formula & system & theory & remark & result \\
\hline
interstitial H near the a-HfO₂/a-SiO₂ interface & 2.5 Å deep in the amorphous SiO₂ measured from interface #2, number of bonds: 1 to O for charge +1 e, 1 to Si for charge -1 e & DFT (r2SCAN) & one site in one model; a metastable level in HSE06; includes a wider rearrangement of the stack; the H stays a proton, with its electrons on the stack's own atoms; not converged with the cell's size; the same calculation in HSE06 missed its lab check & defect level (0/-1) above E_V of a-HfO₂ 1.43 eV \\
near-interfacial V_O in an amorphous HfO₂/Al₂O₃ bilayer, both layers amorphous & 1.9 Å deep in the a-Al₂O₃ layer measured from interface 2, bonded to 3 Al and 1 Hf & HISS & one site in one model; a nearby site is lower; a lower state of another sort isn't counted; not converged with the cell's size; a lower structure may be missing; the same calculation in HSE06 missed its lab check & defect level (+2/0) above E_V of a-HfO₂ 4.37 eV \\